According to DFT (LDA), m-ZrO2 (space group P21/c) with substitutional Gd at 12.5% and Ti at 6.25% of cation sites plus charge-compensating vacancies at 3.12% of O sites (stress-free, one quasi-random Zr26Gd4Ti2O62 cell) (remark: not checked against measurements) has a smallest pseudocubic lattice constant of 5.127 Å, an intermediate axis length of the pseudocubic unit cell of 5.203 Å and a largest pseudocubic lattice parameter of 5.230 Å.

At the r2SCAN-D4//ωB97X-D3(BJ) level, the gas-phase dissociative electron attachment e⁻ + Si(GeH3)F3 → Si(GeH3)F2 + F⁻ (remark: not checked against measurements) shows an E_th (thermochemical, 0 K) of 3.37 eV.